We ran HSE on AsP2Rb2 (space group Fmmm) and found that its calculated widest gap near the Fermi level is 1.308 eV and its calculated gap between filled and empty levels is 1.308 eV. When AgHf (space group P4/nmm) is calculated with HSE, the density of states within about 0.2 eV of the Fermi level is 0.448 states/eV per atom and the mean Fermi velocity is 5.303 10⁵ m/s. When Cr6Ge6Zr(10-11) surface (space group P6/mmm) (7.6 Å thick film) is calculated with GGA-PBEsol (remark: doubtful), the net magnetic moment is 0.14 μB per atom. When AlMoNiTa(110) surface (space group F-43m) (8.7 Å thick film) is calculated with GGA-PBEsol, the calculated band gap is 0.00 eV. When Hg substituting for Al (site 2 of 2) in Ga2AlN3 (space group Pm) (1 in 8) is calculated with r²SCAN, the substitution energy is 7.38 eV. We ran HSE on a neutral gold antisite on the aluminum site (8-fold site) in Al3Au8La3 (space group P-1) (28-atom cell, μi = μi(pure element)) (remark: doubtful: it includes the strain energy of another functional's geometry) and found that its formation energy is 1.03 eV. When As3In5P2 (space group C2) is calculated with GGA-PBEsol, the shear modulus (Hill average) is 28.26 GPa, the Young's modulus (Hill average) is 73.17 GPa, the Poisson's ratio (Hill average) is 0.294, the Vickers hardness (empirical estimate) is 4.268 GPa, the longitudinal speed of sound in a polycrystal is 4.284 km/s and the transverse speed of sound in a polycrystal is 2.312 km/s. When the (11-20) surface of Ca2Cu2AsSb (space group P-6m2) (8.6 Å film) is calculated with HSEsol, the calculated smallest direct gap is 1.228 eV. When Al2CoHf (space group Cmcm) is calculated with HSE (remark: doubtful: it includes the strain energy of another functional's geometry), the formation energy is -0.44 eV per atom. When Cs3RbIr2Cl2Br10 (space group Pmm2) is calculated with r²SCAN, the mean distance from Rb to its 12 nearest neighbours is 3.727 Å. When CoF6MgNa2 (space group R3) is calculated with MACE-MPA-0 (machine-learned potential), the volume is 12.4 Å³ per atom. When CdHgZn3Te5 (space group R3m) is calculated with r²SCAN, the lattice constant a is 4.441 Å and the lattice constant c is 54.82 Å.